First-principles data

| crystal | space group | functional | remark | TiCo2–TiIr2 mixing energy (Fd-3m endmembers as reference) [meV/atom] |
|---|---|---|---|---|
| Ti2Co3Ir | R-3m | DFT (r2SCAN) | doubtful: the cell and its end members may not have kept one structure | -2.434 |